Simulation summary

| Compound | Case | Method | Remark | C_Q (e²qQ/h) of ⁷¹Ga [MHz] |
|---|---|---|---|---|
| gallium zinc oxide (amorphous, 2 Ga per 1 Zn) | Ga atom (bonded to 5 O at 1.86 to 2.03 Å), defect-free, quenched sample 4 | HSE06 on r²SCAN geometries | such values missed their lab check; a learned potential made the glass | -8.4 |
| amorphous In-Ga oxide (In:Ga = 1:2) | Ga atom (bonded to 5 O; 3.82 Å from the defect) at interstitial H (charge +1; as a hydroxyl; nearest metals Ga at 2.5 Å, Ga at 2.7 Å, Ga at 2.7 Å, In at 2.7 Å and Ga at 3.3 Å) | LAK on r²SCAN geometries | such values missed their lab check; a learned potential made the glass | -18.1 |
| amorphous In-Ga-Zn oxide (In:Ga:Zn = 1:3:6) | Ga atom (bonded to 4 O; 3.79 Å from the defect) at an O vacancy (charge +2; the missing O was bonded to 2 Ga and 1 Zn; nearest metals Ga at 1.8 Å, Zn at 1.9 Å, Ga at 2.7 Å, In at 3.1 Å and Zn at 3.1 Å) | LAK on r²SCAN geometries | such values missed their lab check; a learned potential made the glass | -15.7 |
| amorphous Ga-Zn oxide (Ga:Zn = 5:1) | Ga atom (bonded to 4 O; 2.58 Å from the defect) at an O vacancy (charge 0; the missing O was bonded to 3 Ga; nearest metals Ga at 1.2 Å, Ga at 1.7 Å, Ga at 2.6 Å, Ga at 3.1 Å and Ga at 3.1 Å) | HSE06 on r²SCAN geometries | such values missed their lab check; a learned potential made the glass; includes a lasting rearrangement of the glass | -26.6 |